Calculated properties

## hydrogenated amorphous silicon carbide (SiC:H) with 42% H (modelled as Si40C44H60), reaction Si-Si + H2 → Si-H + H-Si of one molecule with one Si-Si bond, at one 2.29 Å bond picked for a low transition state, with the attacked Si bonded to 2 C and 2 Si, and the leaving Si to 1 H, 2 C and 1 Si at angles of 94°, 107° and 116° to the bond, in the product
r2SCAN+rVV10 results
remark: the glass is a bond-switching model; other bonds change too
distance between the attacked and leaving Si atoms: 3.16 Å
Si(attacked)–H(attacking, from the molecule) distance: 1.51 Å
distance d(H–H) between the molecule's attacking atom and the atom being transferred: 2.51 Å
distance of the transferred hydrogen atom from the leaving silicon atom: 1.49 Å

## amorphous SiO_x network with stoichiometry x = 1.5 (represented by Si44O66), reaction Si-Si + HF → Si-F + H-Si of one molecule with one Si-Si bond, at one 2.32 Å bond picked as typical, with the attacked Si bonded to 3 O and 1 Si, and the leaving Si to 2 O and 2 Si at angles of 97°, 109° and 130° to the bond, in the product
r2SCAN+rVV10 results
remark: the glass is a bond-switching model
distance between the attacked and leaving Si atoms: 3.33 Å
interatomic distance from the attacked Si center to the F of the reacting molecule: 1.59 Å
r(F_mol···H_transferred): 2.15 Å
distance of the transferred hydrogen atom from the leaving silicon atom: 1.46 Å